crystal	system	method	remark	thermodynamic charge-state transition energy (+1/0) from the top of the silicon valence band [eV]	E_CBM(Si) − ε(+1/0) [eV]	(+1/0) charge transition level above the a-SiO2 VBM [eV]	separation between the amorphous SiO2 conduction-band edge and the +1/0 trap level, E_C − E_t [eV]	thermodynamic charge-state transition energy (0/-1) from the top of the silicon valence band [eV]	E_CBM(Si) − ε(0/-1) [eV]
H interstitial close to the Si(111)/SiO2 interface	depth 9.0 Å in Si (interface 2), bonded to 2 Si in charge state +1 and to 1 Si in charge state -1	HSE06	one site in one model; a metastable level; this method missed its lab check	0.98	0.15	4.62	2.85	0.64	0.49